Crystal	Space group	Case	Functional	Remark	Average transverse strain [%]
AlInPSb	No. 160	-1% strain applied along the [112̄0] axis	DFT (PBE)	-	0.257
HgS₂Zn	No. 156	-1.6% strain applied along the [0001] axis	DFT (PBE)	-	0.509
hexagonal gallium(III) phosphide	-	-1% strain applied along the [112̄0] axis	DFT (PBEsol)	-	0.210
HfN₃Nb₂	No. 139	-1% strain applied along the [001] axis	DFT (PBEsol)	-	0.147
Ga₂TiZn	No. 123	+1% strain applied along the [001] axis	DFT (PBE)	-	-0.220
K₄O₆SbTa	No. 143	-4.5% strain applied along the [0001] axis	DFT (PBE)	-	0.153
MnFeNi	I4mm	+0.75% uniaxial strain along [001]	DFT (PBE)	not the ground state	-0.209
clinopyroxene CaCoO₆Si₂	-	+2% strain applied along the [010] axis	DFT (PBEsol)	-	-0.519
hexagonal zinc(II) sulfide	-	+1% strain applied along the [0001] axis	DFT (PBE)	-	-0.228
MoS₃SeW	No. 156	-3% strain applied along the [11̄00] axis	PBE+D3(BJ)	-	0.541
Mg₄O₅Zn	No. 166	-1% strain applied along the [0001] axis	DFT (PBEsol)	-	0.197
Cu4Cl3Br	P3m1	-1.2% uniaxial strain along [1-100]	DFT (PBEsol)	doubtful	0.507